{"compound": "monoclinic AuCl3", "space_group": "P21/c, no. 14", "system": "+0.5% (001) biaxial strain", "method": "r²SCAN+D3(BJ)", "remark": "doubtful", "harmonic average of the effective mass of holes over crystal directions [m₀]": 2.228}
{"compound": "β-AgGaO2", "system": "-1% (100) biaxial strain", "method": "r2SCAN", "remark": "doubtful: two programs disagree under PBEsol", "harmonic average of the effective mass of holes over crystal directions [m₀]": 3.395}
{"compound": "PN2Br5", "space_group": "P1", "method": "r²SCAN+D3(BJ)", "remark": "doubtful", "harmonic average of the effective mass of holes over crystal directions [m₀]": 1.836}
{"compound": "IrN2", "space_group": "P21/c", "system": "+1% uniaxial strain along [010], other dimensions held", "method": "PBEsol", "harmonic average of the effective mass of holes over crystal directions [m₀]": 0.396, "E_strain [meV per atom]": 2.348, "σ_uniaxial (tensile > 0) [GPa]": 8.535}